BaLa4Se5 (C2/m) by r²SCAN+rVV10 -> states at the Fermi level 0.53 per eV per atom
K2ErYTe4 (P2/m) by HSE06 (remark: 4f levels left out) -> theoretical least direct gap 1.96 eV, theoretical band gap with spin-orbit coupling 1.65 eV, theoretical least direct gap with spin-orbit coupling 1.66 eV
C4H12CuN2O4 (P21/c) by r²SCAN+rVV10 -> hole mass (at 12° from a) 3.9 m_e, hole mass (at 12° from the normal to the ab plane) 9.9 m_e, hole mass (along b) 34 m_e
PS3F (Pc) by r²SCAN+rVV10 -> bulk modulus 12 GPa
Mg6PdAu2 (P-3m1) by r²SCAN -> resistivity times mean free path along worst axis 12.6 ×10⁻¹⁶ Ω m²
Y2PdSn2 (C2/m) by r²SCAN -> states at the Fermi level 0.55 per eV per atom
ScInTe2 (R3m) by r²SCAN+rVV10 -> elastic constant (C11) 61.2 GPa, elastic constant (C12) 21.0 GPa, elastic constant (C13) 21.7 GPa, elastic constant (C33) 73.4 GPa, elastic constant (C44) 22.9 GPa, elastic constant (C14) -3.1 GPa
LaCuTeS (P21/c) by r²SCAN shifted to the HSE06 gap -> theoretical onset above band gap 0.04 eV, onset of direct absorption at 10 per μm 2.27 eV, direct absorption at 589 nm 5.3 per μm, efficiency of an ideal solar cell 0.5 μm thick by direct absorption 29.8 %